Simulation summary

The Al_Ni defect in Cu3Au-type PtNi₃ (1 in every 24 substituted) was studied in r2SCAN, where its substitution energy equals -1.81 eV. Within r²SCAN+SOC, K substituting for Sr in SrAgSi [P63/mmc] (1 in 8) (remark: doubtful: it includes the strain energy of another functional's geometry) is found to have a substitution energy of 1.99 eV. Within r²SCAN+D3(BJ), the K_Sr defect in SrBi₂O₄ [C2/m, no. 12] (1 in every 4 substituted) is found to have a substitution energy of 5.03 eV. Within r2SCAN, the Br_Se defect (site 1 of 2) in Hg₂Zn₃S₃Se₂ [R3m, no. 160] (1 in every 8 substituted) is found to have a substitution energy of 0.39 eV.